First-principles data

Compound; Case; Functional; Remark; Length of the shortest ruthenium–ruthenium bond [Å]; Upper end of the Ru–Ru bond-length range [Å]; Distance from surface Ru to the bonded Cl atom of the adsorbate [Å]
bare Ru(0001) surface; "surface Ru atom (bonded to 9 Ru, and to Cl of the adsorbate; level with the adsorbate-free surface's top heavy atom; one of 2 alike) beside intact adsorbed Si(nPr)Cl3, at a coverage of 0.99/nm²"; r2SCAN+rVV10; at best metastable, as a reacted form is lower; 2.60; 2.74; 2.64